First-principles data

| Compound | Space group | System | Method | Work function [eV] | experiment |
|---|---|---|---|---|---|
| (100) La2InGe2 surface | #127 | outermost layer In, subsurface Ge | r²SCAN | 3.90 | - |
| Ti | Cmcm | (010) surface, ending in Ti over Ti and Ti | r²SCAN | 3.67 | Ti (P63/mmc): work function 4.33 eV (approximate) |
| (103) Ba4Bi3O10 surface | #139 | outermost layer BiO, subsurface O | r²SCAN | 3.24 | - |
| beta-MoB | Cmcm | (010) surface, ending in B over Mo | r²SCAN | 4.60 | - |
| (10-10) gamma-Ni31Si12 surface | - | outermost layer Ni, subsurface Ni2Si | r²SCAN | 4.94 | - |
| K2SrIn7 | Cmcm | (010) surface, ending in K2Sr over 2 In | r²SCAN | 2.83 | - |
| LaRh2Sn4 | Pnma | (100) surface, ending in La over Sn | r²SCAN | 2.77 | - |
| (130) Ta3SiN surface | #63 | outermost layer Si, subsurface Ta | r²SCAN | 3.99 | - |
| Zr4Co2In4Sn | P2/m | (10-1) surface, ending in In over In | r²SCAN | 4.52 | - |
| (101) YNiBC surface | #129 | outermost layer Y, subsurface Ni | r²SCAN | 2.72 | - |
| NiCu3 | Pm-3m | (110) surface, ending in NiCu over 2 Cu | r²SCAN | 4.25 | - |
| (010) YMg10Ag2 surface | #69 | outermost layer 2 Ag, subsurface 2 Mg | r²SCAN | 3.72 | - |
| (001) La4Pd10In21 surface | #12 | outermost layer half a plane of In, subsurface In | r²SCAN | 4.17 | - |
| (10-10) Zr5Sn3N surface | #193 | outermost layer Sn, subsurface Zr | r²SCAN | 4.21 | - |
| Nb3AlC | Cmcm | (001) surface, ending in Nb over C | r²SCAN | 3.90 | - |
| (21-31) La6BiO12 surface | #148 | outermost layer O, subsurface O and 2 O | r²SCAN | 5.25 | - |